DFT results

DFT (r2SCAN) gives PtPd₂Ba₈ (#12) a platinum electric field gradient (V_zz) of -8.81 ×10²¹ V/m² and a η of the EFG at Pt of 0.35.
DFT (r2SCAN) gives OsBa₂RbO₆ (#14) an osmium electric field gradient (V_zz) of 20.4 ×10²¹ V/m², a η of the EFG at Os of 0.43, a modulus of the osmium nuclear quadrupole coupling e²Qq/h of 424 MHz and a maximum osmium nuclear quadrupole resonance (NQR) frequency of 218 MHz.
DFT (r2SCAN) predicts that Zn₂Ir₃Fe (#65) has a η of the EFG at Fe of 0.21.
DFT (r2SCAN) predicts that Ir₂Ca₂O₇ (#227) has a volume-specific absorption cross-section σ_abs/V of a small sphere in H₂O (400–700 nm) of 14 μm²/μm³ and a volume-specific absorption cross-section σ_abs/V of a small sphere in H₂O (700–1350 nm) of 31 μm²/μm³.